Relaxed structures from a DFT study of Sr on Al's site in Al8SbAs7 (F-43m)

They can include metastable forms and reference structures, such as a clean host or a free molecule. Learned potentials proposed many of the starting structures, and made any amorphous part.

A periodic cell (Al63As56Sb8Sr, charge -1), relaxed in r2SCAN:
128
Lattice="-11.485 0 11.485 0 11.485 11.485 -11.485 11.485 0" pbc="T T T"
Sb -0.004 0.001 0.002
As -2.868 2.834 0.048
As -8.654 8.62 0.048
As -2.87 0.042 2.839
As -11.444 8.615 2.839
As -5.741 2.871 2.869
As -0.005 2.872 2.874
As -8.614 5.744 2.868
As -2.874 5.74 2.87
As -5.746 8.612 2.87
As -8.613 11.481 2.875
Al -4.311 4.308 4.308
Al -7.177 7.174 4.308
Al -10.053 10.056 4.309
Al -12.914 12.918 4.31
As -14.149 8.818 5.543
As -8.614 2.87 5.743
As -2.873 2.871 5.739
As -5.743 5.743 5.741
As -8.614 8.613 5.738
As -2.87 8.615 5.746
As -11.455 11.516 5.742
As -8.648 14.323 5.749
Al -12.879 10.092 7.143
Al -7.176 4.308 7.173
Al -9.999 7.235 7.234
Al -4.311 7.175 7.173
Al -7.237 9.994 7.234
Al -10.055 12.915 7.171
Al -15.736 12.969 7.233
Al -12.976 15.733 7.235
As -8.652 0.047 8.618
As -11.44 2.836 8.616
As -5.745 2.871 8.611
As -8.613 5.74 8.611
As -2.87 5.749 8.613
As -11.497 8.613 8.611
As -5.737 8.616 8.614
As -0.003 8.615 8.614
As -14.357 11.474 8.612
As -8.615 11.49 8.615
As -2.87 11.482 8.614
As -11.48 14.355 8.614
As -5.746 14.362 8.615
As -8.608 17.223 8.616
As -14.133 5.528 8.832
As -17.454 8.849 8.846
Al -7.237 7.237 9.993
Al -9.991 9.985 9.984
Al -7.17 12.918 10.049
Al -12.983 12.977 9.986
Al -15.732 15.732 9.992
Al -10.053 15.799 10.049
Al -10.049 4.31 10.056
Al -12.873 7.145 10.095
Al -15.826 10.102 10.099
Al -4.309 10.057 10.057
Al -18.662 12.922 10.056
Al -12.913 18.66 10.057
As -8.612 2.874 11.483
As -11.452 5.74 11.518
As -14.357 8.614 11.471
As -8.615 8.614 11.49
As -2.87 8.614 11.483
As -17.233 11.521 11.52
Sb -11.484 11.484 11.48
As -5.745 11.486 11.487
As -14.355 14.353 11.49
As -8.613 14.357 11.479
Sb -17.223 17.23 11.489
As -11.483 17.225 11.487
Al -12.913 4.31 12.921
Al -10.053 7.172 12.916
Al -7.171 10.049 12.916
Al -18.662 10.058 12.921
Al -15.799 12.918 12.917
Al -4.311 12.916 12.919
Al -12.92 15.798 12.915
Al -10.055 18.66 12.92
Al -15.735 7.235 12.967
Al -12.982 9.987 12.974
Al -21.475 12.98 12.981
Al -9.99 12.979 12.978
Al -18.723 15.733 12.981
Al -7.229 15.74 12.971
Al -15.731 18.723 12.989
Al -12.978 21.478 12.985
As -8.645 5.751 14.325
As -17.22 14.326 14.325
As -11.479 8.616 14.353
As -5.747 8.618 14.362
As -14.353 11.491 14.352
As -8.611 11.48 14.356
As -11.488 14.358 14.356
As -14.351 17.222 14.361
Al -12.976 7.238 15.73
Al -15.732 9.993 15.728
Al -18.722 12.982 15.732
Al -7.23 12.976 15.739
Al -21.474 15.733 15.731
Al -9.993 15.739 15.738
Al -12.936 18.751 15.688
Al -15.701 21.518 15.688
Al -10.053 10.051 15.797
Al -12.918 12.917 15.797
Al -15.821 15.757 15.755
Al -18.697 18.633 15.756
As -17.446 17.008 17.008
Sb -11.48 5.747 17.228
As -8.608 8.618 17.221
Sb -17.223 11.49 17.227
As -11.482 11.488 17.225
As -14.352 14.362 17.221
Sb -11.501 17.228 17.227
Sb -17.227 22.95 17.226
Al -18.701 15.755 18.63
Al -12.912 10.057 18.658
Al -10.052 12.919 18.659
Al -15.73 12.988 18.722
Al -12.93 15.684 18.749
Al -21.466 18.725 18.722
Sr -15.808 18.654 18.681
Al -18.775 21.528 18.751
Al -12.977 12.983 21.478
Al -15.7 15.682 21.522
Al -18.777 18.755 21.527
Al -21.475 21.481 21.48
Sb -17.225 17.229 22.946

A periodic cell (Al63As56Sb8Sr, charge -1), relaxed in r2SCAN:
128
Lattice="-11.485 0 11.485 0 11.485 11.485 -11.485 11.485 0" pbc="T T T"
Sb -0.006 0.001 0.009
As -2.87 2.827 0.059
As -8.669 8.621 0.068
As -2.871 0.036 2.85
As -5.742 2.875 2.875
As -0.006 2.872 2.879
As -8.61 5.743 2.874
As -2.876 5.741 2.871
As -11.453 8.617 2.853
As -5.747 8.613 2.872
As -8.616 11.484 2.881
Al -4.311 4.312 4.312
Al -7.175 7.176 4.312
Al -10.053 10.058 4.316
Al -12.916 12.92 4.314
As -14.178 8.787 5.575
As -8.611 2.874 5.745
As -2.875 2.871 5.742
As -5.742 5.744 5.745
As -8.614 8.611 5.74
As -2.87 8.616 5.749
As -11.459 11.514 5.746
As -8.655 14.318 5.754
Al -12.884 10.086 7.146
Al -7.175 4.312 7.176
Al -10.001 7.235 7.236
Al -4.31 7.177 7.176
Al -7.237 9.992 7.237
Al -10.061 12.912 7.184
Al -15.736 12.971 7.24
Al -12.98 15.734 7.238
As -8.665 0.06 8.621
As -11.441 2.836 8.622
As -5.747 2.872 8.615
As -8.615 5.739 8.613
As -2.87 5.75 8.616
As -11.497 8.611 8.615
As -5.736 8.615 8.616
As -0.004 8.616 8.618
As -14.36 11.471 8.616
As -8.612 11.486 8.619
As -2.87 11.482 8.617
As -11.485 14.358 8.62
As -5.745 14.362 8.618
As -14.113 5.51 8.849
As -17.486 8.882 8.876
Al -7.237 7.237 9.993
Al -9.993 9.985 9.987
Al -12.986 12.976 9.989
Al -15.733 15.734 9.993
Al -10.05 4.313 10.06
Al -12.866 7.143 10.103
Al -15.829 10.115 10.114
Al -4.308 10.056 10.058
Al -18.665 12.926 10.061
Al -7.169 12.919 10.05
Al -10.051 15.802 10.05
Al -12.915 18.663 10.059
As -8.615 2.876 11.488
As -11.447 5.739 11.529
As -14.358 8.615 11.472
As -8.612 8.616 11.49
As -2.871 8.614 11.485
As -17.233 11.535 11.536
Sb -11.482 11.486 11.483
As -5.746 11.481 11.487
As -14.353 14.358 11.491
As -8.61 14.358 11.479
Sb -17.224 17.231 11.49
As -11.488 17.224 11.486
Al -12.914 4.31 12.925
Al -10.051 7.179 12.922
Al -7.169 10.048 12.921
Al -18.665 10.063 12.928
Al -15.793 12.929 12.927
Al -4.318 12.909 12.93
Al -12.921 15.8 12.92
Al -10.068 18.654 12.934
Al -15.736 7.239 12.969
Al -12.982 9.99 12.974
Al -21.478 12.982 12.985
Al -9.987 12.982 12.98
Al -18.723 15.737 12.985
Al -7.229 15.742 12.971
Al -15.731 18.722 12.991
Al -12.981 21.479 12.989
As -8.648 5.75 14.328
As -17.224 14.329 14.332
As -11.482 8.62 14.358
As -14.35 11.49 14.357
As -8.611 11.48 14.357
As -11.488 14.357 14.356
As -14.354 17.221 14.366
As -17.231 20.099 14.365
Al -12.979 7.24 15.731
Al -15.731 9.993 15.731
Al -18.724 12.982 15.738
Al -7.232 12.977 15.739
Al -21.477 15.734 15.736
Al -9.992 15.738 15.738
Al -12.946 18.749 15.7
Al -15.704 21.509 15.7
Al -10.05 10.052 15.8
Al -12.918 12.92 15.799
Al -15.821 15.759 15.76
Al -18.698 18.632 15.758
As -17.444 17.008 17.012
Sb -11.483 5.749 17.232
As -8.608 8.617 17.226
Sb -17.222 11.487 17.231
As -11.486 11.484 17.224
As -14.352 14.36 17.223
Sb -11.499 17.226 17.226
Sb -17.226 22.954 17.23
Al -18.702 15.751 18.629
Al -12.914 10.058 18.662
Al -10.059 12.926 18.655
Al -15.73 12.989 18.724
Al -12.926 15.68 18.747
Al -21.468 18.726 18.727
Sr -15.85 18.657 18.748
Al -18.789 21.543 18.751
As -20.09 17.226 20.103
Al -12.978 12.984 21.483
Al -15.695 15.676 21.529
Al -18.792 18.762 21.541
Al -21.478 21.484 21.484
Sb -17.226 17.232 22.944

A periodic cell (Al31As28Sb4Sr, net moment 1 μB), relaxed in HSE06:
64
Lattice="0 11.485 0 -11.485 0 0 0 0 11.485" pbc="T T T"
As -5.747 0.074 0.06
As -2.841 2.805 0.087
As -11.411 5.738 0.06
As -8.68 8.645 0.087
Al -7.208 4.278 1.432
Al -1.418 4.322 1.448
Al -7.163 10.067 1.448
Al -4.305 1.426 1.503
Al -9.979 1.507 1.475
Al -10.059 7.18 1.503
Al -4.235 7.25 1.478
Al -1.495 9.99 1.462
As -5.739 2.901 2.838
As -8.584 5.747 2.838
As -8.612 0.011 2.863
As -11.474 2.873 2.863
As -2.865 5.757 2.863
As -5.728 8.621 2.863
As -0.019 8.623 2.867
As -2.862 11.466 2.867
Al -7.232 1.522 4.22
Al -9.963 4.253 4.22
Al -1.422 1.416 4.282
Al -4.338 4.329 4.282
Al -7.157 7.148 4.282
Al -1.521 7.285 4.264
Al -4.201 9.964 4.264
Al -10.07 10.064 4.282
As -11.47 0.016 5.726
Sb -5.717 0.03 5.692
As -8.63 2.856 5.732
As -2.873 2.865 5.684
As -5.797 5.688 5.653
Sb -11.455 5.768 5.692
As -8.62 8.612 5.684
As -2.855 8.63 5.751
Al -10.053 1.432 7.142
Al -1.374 4.147 7.128
Al -7.179 4.306 7.095
Al -7.338 10.111 7.128
Al -1.428 10.057 7.106
Al -4.238 1.506 7.216
Al -9.979 7.247 7.216
Sr -4.398 7.088 7.809
As -2.855 0.011 8.586
As -8.649 0.066 8.618
As -11.42 2.836 8.618
As -5.732 2.892 8.586
As -8.593 5.753 8.586
As -11.474 8.631 8.586
As -2.42 5.335 8.925
As -6.151 9.066 8.926
Al -7.154 1.458 10.038
Al -1.488 1.498 9.982
Al -10.027 4.331 10.038
Al -9.987 9.997 9.982
Al -4.199 4.133 10.055
Al -1.301 7.17 10.107
Al -7.353 7.286 10.056
Al -4.315 10.185 10.107
Sb -5.7 5.785 11.402
As -2.875 8.61 11.414
Sb -11.477 0.009 11.472
As -8.599 2.887 11.455

A periodic cell (Al31As28Sb4Sr, charge -1), relaxed in HSE06:
64
Lattice="0 11.485 0 -11.485 0 0 0 0 11.485" pbc="T T T"
As -5.748 0.044 0.032
As -2.859 2.828 0.047
As -11.44 5.736 0.032
As -8.656 8.624 0.048
Al -4.308 1.428 1.433
Al -1.428 4.311 1.429
Al -10.058 7.176 1.434
Al -7.172 10.055 1.429
Al -9.984 1.499 1.489
Al -7.228 4.255 1.482
Al -4.242 7.241 1.485
Al -1.493 9.99 1.492
As -2.861 0.042 2.834
As -5.736 2.838 2.826
As -8.646 5.747 2.825
As -11.443 8.623 2.835
As -0.002 2.873 2.866
As -2.865 5.739 2.865
As -5.744 8.618 2.866
As -8.611 11.48 2.866
Al -7.234 1.495 4.242
Al -9.987 4.249 4.241
Al -1.45 7.269 4.197
Al -4.213 10.033 4.196
Al -1.429 1.434 4.306
Al -4.333 4.264 4.251
Al -7.22 7.149 4.251
Al -10.05 10.054 4.306
As -5.968 5.515 5.495
As -2.665 8.818 5.544
As -11.451 0.033 5.728
As -8.652 2.832 5.737
As -2.866 2.88 5.729
Sb -0.005 5.745 5.734
As -8.603 8.618 5.728
Sb -5.739 11.477 5.734
Al -7.221 4.262 7.131
Al -1.387 10.097 7.136
Al -10.057 1.428 7.168
Al -4.244 1.495 7.229
Sr -4.348 7.147 7.21
Al -9.987 7.239 7.229
Al -1.432 4.191 7.257
Al -7.295 10.053 7.258
As -8.652 0.055 8.617
As -11.431 2.833 8.617
As -5.74 2.884 8.604
As -8.6 5.742 8.604
As -0.004 8.618 8.607
As -2.865 11.479 8.607
As -2.627 5.525 8.834
As -5.966 8.862 8.842
Al -7.168 1.443 10.044
Al -1.492 1.495 9.986
Al -4.206 4.191 10.038
Al -10.041 4.315 10.045
Al -7.294 7.276 10.04
Al -9.987 9.991 9.985
Al -1.371 7.148 10.098
Al -4.335 10.114 10.101
Sb -11.481 0.002 11.482
As -8.606 2.878 11.47
Sb -5.734 5.749 11.459
As -2.864 8.618 11.462

A periodic cell (Al31As28Sb4Sr, net moment 1 μB), relaxed in HSE06 with forces of up to 0.11 eV/Å left:
64
Lattice="0 11.485 0 -11.485 0 0 0 0 11.485" pbc="T T T"
As -5.754 0.052 0.018
As -11.425 5.734 0.042
As -8.657 8.635 0.039
As -2.841 2.802 0.073
Al -7.229 4.271 1.449
Al -1.43 4.324 1.444
Al -7.179 10.071 1.42
Al -4.327 1.411 1.463
Al -9.99 1.514 1.474
Al -10.051 7.198 1.456
Al -4.243 7.253 1.479
Al -1.509 9.996 1.475
As -8.622 0.011 2.849
As -5.748 2.873 2.818
As -8.622 5.756 2.826
As -11.48 8.631 2.842
As -5.75 8.63 2.845
As -2.878 0.008 2.854
As -0.007 2.879 2.86
As -2.874 5.754 2.857
Al -7.247 1.518 4.216
Al -9.986 4.258 4.221
Al -4.358 4.311 4.247
Al -1.51 7.301 4.218
Al -4.229 9.99 4.232
Al -1.441 1.432 4.284
Al -7.202 7.181 4.256
Al -10.069 10.071 4.281
As -5.886 5.639 5.566
As -11.481 0.026 5.714
Sb -5.744 0.021 5.703
As -8.652 2.851 5.723
As -2.897 2.88 5.693
Sb -11.482 5.782 5.699
As -8.628 8.632 5.696
As -2.818 8.69 5.675
Al -10.058 1.423 7.137
Al -1.383 4.14 7.145
Al -7.216 4.303 7.09
Al -1.436 10.079 7.1
Al -4.251 1.5 7.216
Al -9.979 7.253 7.217
Al -7.311 10.072 7.19
Sr -4.235 6.918 7.564
As -2.874 0.002 8.584
As -8.65 0.061 8.602
As -11.423 2.832 8.623
As -5.756 2.893 8.571
As -8.597 5.755 8.584
As -0.001 8.642 8.573
As -5.961 8.872 8.751
As -2.366 5.275 9.054
Al -7.174 1.452 10.033
Al -1.503 1.485 9.968
Al -10.023 4.334 10.031
Al -7.303 7.312 9.994
Al -9.985 10.001 9.971
Al -4.261 4.117 10.083
Al -1.307 7.231 10.136
Al -4.357 10.133 10.058
Sb -5.734 5.788 11.422
As -2.894 8.633 11.432
Sb -0.001 0.005 11.469
As -8.608 2.888 11.453

A periodic cell (Al31As28Sb4Sr, charge +1), relaxed in HSE06:
64
Lattice="0 11.485 0 -11.485 0 0 0 0 11.485" pbc="T T T"
As -5.757 0.083 0.08
As -2.83 2.803 0.096
As -11.403 5.729 0.08
As -8.683 8.655 0.096
Al -7.2 4.286 1.415
Al -1.509 9.976 1.433
Al -4.307 1.434 1.526
Al -9.979 1.506 1.47
Al -1.417 4.322 1.466
Al -10.051 7.178 1.526
Al -4.234 7.251 1.474
Al -7.163 10.069 1.466
As -5.738 2.934 2.846
As -8.551 5.747 2.846
As -8.619 0.014 2.863
As -11.472 2.866 2.863
As -2.873 5.759 2.866
As -5.726 8.613 2.866
As -0.042 8.62 2.859
As -2.865 11.443 2.859
Al -7.238 1.539 4.202
Al -9.947 4.247 4.202
Al -1.421 1.396 4.263
Al -4.35 4.364 4.311
Al -7.122 7.135 4.31
Al -1.545 7.289 4.275
Al -4.196 9.94 4.275
Al -10.089 10.064 4.263
As -11.472 0.013 5.726
Sb -5.712 0.049 5.663
As -2.888 2.837 5.652
As -8.61 2.875 5.734
Sb -11.437 5.774 5.663
As -8.648 8.597 5.652
As -5.722 5.763 5.755
As -2.895 8.59 5.799
Al -1.364 4.12 7.036
Al -7.365 10.121 7.036
Al -10.044 1.441 7.112
Al -7.155 4.331 7.095
Al -1.44 10.046 7.092
Al -4.244 1.504 7.212
Al -9.981 7.242 7.212
Sr -4.351 7.135 8.041
As -2.863 0.006 8.573
As -8.644 0.059 8.645
As -11.426 2.841 8.645
As -5.737 2.883 8.58
As -8.602 5.748 8.58
As -11.479 8.623 8.573
As -2.351 5.248 8.908
As -6.238 9.135 8.909
Al -1.506 1.485 9.979
Al -4.195 4.104 10.034
Al -7.382 7.29 10.035
Al -10 9.98 9.979
Al -7.146 1.468 10.052
Al -10.017 4.339 10.052
Al -1.27 7.152 10.101
Al -4.334 10.215 10.102
Sb -5.686 5.799 11.371
As -2.895 8.59 11.369
Sb -11.478 0.008 11.466
As -8.597 2.888 11.457

A periodic cell (Al31As28Sb4Sr, net moment 1 μB), relaxed in DD-RSH-CAM:
64
Lattice="0 11.485 0 -11.485 0 0 0 0 11.485" pbc="T T T"
As -5.746 0.074 0.059
As -2.841 2.805 0.087
As -11.411 5.739 0.059
As -8.68 8.644 0.087
Al -7.208 4.278 1.43
Al -1.418 4.322 1.448
Al -7.163 10.067 1.448
Al -4.305 1.426 1.504
Al -9.978 1.507 1.475
Al -10.06 7.18 1.505
Al -4.234 7.251 1.478
Al -1.496 9.989 1.461
As -5.738 2.903 2.838
As -8.582 5.747 2.838
As -8.612 0.011 2.863
As -11.475 2.873 2.863
As -2.865 5.757 2.863
As -5.728 8.621 2.863
As -0.021 8.623 2.868
As -2.862 11.465 2.868
Al -7.233 1.524 4.22
Al -9.962 4.253 4.22
Al -1.422 1.415 4.282
Al -4.337 4.33 4.282
Al -7.156 7.148 4.282
Al -1.524 7.285 4.265
Al -4.2 9.962 4.265
Al -10.07 10.064 4.282
As -11.47 0.015 5.726
Sb -5.716 0.031 5.691
As -8.629 2.856 5.733
As -2.874 2.864 5.682
As -5.792 5.693 5.657
Sb -11.454 5.769 5.691
As -8.621 8.611 5.682
As -2.862 8.624 5.758
Al -10.054 1.431 7.143
Al -1.373 4.146 7.124
Al -7.178 4.308 7.094
Al -7.339 10.112 7.124
Al -1.43 10.055 7.106
Al -4.237 1.506 7.216
Al -9.979 7.248 7.216
Sr -4.402 7.084 7.823
As -2.854 0.011 8.585
As -8.649 0.065 8.617
As -11.42 2.837 8.617
As -5.732 2.893 8.585
As -8.592 5.753 8.585
As -11.474 8.632 8.585
As -2.416 5.332 8.926
As -6.153 9.07 8.927
Al -7.154 1.457 10.038
Al -1.489 1.5 9.981
Al -10.028 4.331 10.038
Al -9.986 9.997 9.981
Al -4.199 4.132 10.054
Al -1.301 7.172 10.106
Al -7.353 7.286 10.054
Al -4.313 10.185 10.106
Sb -5.699 5.786 11.4
As -2.875 8.61 11.412
Sb -11.476 0.009 11.471
As -8.599 2.887 11.454

A periodic cell (Al31As28Sb4Sr, charge -1), relaxed in DD-RSH-CAM:
64
Lattice="0 11.485 0 -11.485 0 0 0 0 11.485" pbc="T T T"
As -5.747 0.044 0.032
As -2.86 2.829 0.046
As -11.441 5.737 0.031
As -8.656 8.623 0.048
Al -4.308 1.427 1.434
Al -1.428 4.311 1.428
Al -10.058 7.175 1.434
Al -7.172 10.055 1.429
Al -9.984 1.499 1.489
Al -7.228 4.255 1.482
Al -4.243 7.241 1.485
Al -1.494 9.99 1.492
As -2.861 0.041 2.834
As -5.736 2.838 2.827
As -8.645 5.748 2.826
As -11.444 8.622 2.835
As -0.002 2.873 2.866
As -2.865 5.739 2.865
As -5.744 8.618 2.865
As -8.61 11.481 2.867
Al -7.234 1.496 4.243
Al -9.987 4.249 4.242
Al -1.451 7.268 4.197
Al -4.214 10.033 4.196
Al -1.43 1.433 4.306
Al -4.332 4.264 4.252
Al -7.219 7.151 4.251
Al -10.051 10.054 4.306
As -5.967 5.516 5.495
As -2.666 8.817 5.546
As -11.452 0.032 5.729
As -8.651 2.832 5.738
As -2.866 2.88 5.729
Sb -0.006 5.745 5.734
As -8.603 8.618 5.728
Sb -5.738 11.476 5.734
Al -7.221 4.262 7.133
Al -1.387 10.096 7.138
Al -10.057 1.428 7.167
Al -4.244 1.495 7.229
Sr -4.35 7.145 7.211
Al -9.987 7.239 7.229
Al -1.432 4.19 7.256
Al -7.295 10.053 7.257
As -8.651 0.055 8.616
As -11.431 2.834 8.617
As -5.74 2.883 8.604
As -8.6 5.742 8.604
As -0.004 8.618 8.607
As -2.865 11.479 8.607
As -2.627 5.526 8.833
As -5.965 8.862 8.841
Al -7.168 1.443 10.045
Al -1.492 1.496 9.986
Al -4.207 4.192 10.037
Al -10.042 4.315 10.045
Al -7.294 7.275 10.04
Al -9.987 9.991 9.985
Al -1.371 7.149 10.098
Al -4.333 10.113 10.1
Sb -11.482 0.002 11.482
As -8.605 2.878 11.47
Sb -5.733 5.75 11.459
As -2.865 8.618 11.462

A periodic cell (Al31As28Sb4Sr, net moment 1 μB), relaxed in DD-RSH-CAM with forces of up to 0.11 eV/Å left:
64
Lattice="0 11.485 0 -11.485 0 0 0 0 11.485" pbc="T T T"
As -5.753 0.051 0.017
As -11.426 5.736 0.041
As -8.656 8.634 0.038
As -2.842 2.803 0.072
Al -7.229 4.271 1.449
Al -1.43 4.324 1.443
Al -7.179 10.071 1.42
Al -4.327 1.411 1.463
Al -9.99 1.515 1.474
Al -10.051 7.197 1.457
Al -4.243 7.252 1.479
Al -1.51 9.995 1.476
As -8.622 0.011 2.849
As -5.747 2.873 2.818
As -8.621 5.756 2.826
As -11.481 8.63 2.842
As -5.75 8.63 2.844
As -2.878 0.007 2.855
As -0.007 2.879 2.86
As -2.873 5.754 2.857
Al -7.248 1.518 4.216
Al -9.986 4.258 4.222
Al -4.357 4.312 4.247
Al -1.512 7.301 4.219
Al -4.229 9.989 4.233
Al -1.441 1.432 4.284
Al -7.201 7.182 4.256
Al -10.07 10.071 4.281
As -5.883 5.642 5.568
As -11.481 0.026 5.715
Sb -5.743 0.022 5.702
As -8.651 2.852 5.724
As -2.898 2.88 5.692
Sb -11.482 5.783 5.699
As -8.629 8.632 5.695
As -2.823 8.685 5.679
Al -10.058 1.422 7.137
Al -1.383 4.141 7.144
Al -7.215 4.304 7.091
Al -1.437 10.077 7.101
Al -4.251 1.501 7.216
Al -9.979 7.253 7.217
Al -7.313 10.073 7.187
Sr -4.234 6.912 7.574
As -2.873 0.002 8.583
As -8.649 0.061 8.603
As -11.423 2.832 8.622
As -5.756 2.893 8.571
As -8.597 5.754 8.583
As -0.001 8.642 8.573
As -5.962 8.874 8.749
As -2.363 5.273 9.055
Al -7.173 1.452 10.033
Al -1.503 1.487 9.967
Al -10.025 4.334 10.031
Al -7.302 7.31 9.993
Al -9.985 10 9.97
Al -4.261 4.119 10.08
Al -1.309 7.232 10.133
Al -4.355 10.133 10.058
Sb -5.733 5.788 11.421
As -2.894 8.633 11.432
Sb -0.002 0.005 11.469
As -8.608 2.888 11.453

A periodic cell (Al31As28Sb4Sr, charge +1), relaxed in DD-RSH-CAM:
64
Lattice="0 11.485 0 -11.485 0 0 0 0 11.485" pbc="T T T"
As -5.756 0.083 0.08
As -2.831 2.802 0.097
As -11.403 5.729 0.08
As -8.683 8.655 0.097
Al -7.2 4.286 1.413
Al -1.51 9.976 1.431
Al -4.308 1.434 1.527
Al -9.979 1.506 1.47
Al -1.417 4.322 1.465
Al -10.052 7.178 1.527
Al -4.234 7.252 1.475
Al -7.163 10.068 1.465
As -5.738 2.936 2.846
As -8.549 5.748 2.846
As -8.619 0.013 2.863
As -11.472 2.866 2.863
As -2.873 5.759 2.866
As -5.726 8.613 2.866
As -0.044 8.62 2.86
As -2.866 11.441 2.86
Al -7.239 1.54 4.201
Al -9.945 4.246 4.201
Al -1.421 1.395 4.263
Al -4.35 4.365 4.312
Al -7.12 7.135 4.312
Al -1.548 7.29 4.276
Al -4.195 9.937 4.276
Al -10.09 10.064 4.263
As -11.473 0.012 5.726
Sb -5.71 0.05 5.662
As -2.889 2.837 5.651
As -8.61 2.876 5.736
Sb -11.435 5.775 5.662
As -8.649 8.596 5.651
As -5.716 5.769 5.76
As -2.902 8.583 5.806
Al -1.363 4.119 7.033
Al -7.366 10.122 7.033
Al -10.044 1.441 7.113
Al -7.153 4.332 7.094
Al -1.441 10.044 7.091
Al -4.243 1.505 7.212
Al -9.981 7.242 7.212
Sr -4.352 7.134 8.056
As -2.862 0.006 8.572
As -8.643 0.058 8.644
As -11.427 2.842 8.644
As -5.738 2.883 8.58
As -8.602 5.747 8.58
As -11.479 8.624 8.572
As -2.347 5.246 8.908
As -6.24 9.139 8.909
Al -1.506 1.487 9.978
Al -4.195 4.104 10.033
Al -7.381 7.29 10.033
Al -9.999 9.979 9.978
Al -7.146 1.467 10.052
Al -10.018 4.339 10.052
Al -1.271 7.153 10.1
Al -4.333 10.214 10.1
Sb -5.685 5.8 11.369
As -2.896 8.589 11.367
Sb -11.477 0.008 11.465
As -8.597 2.888 11.456
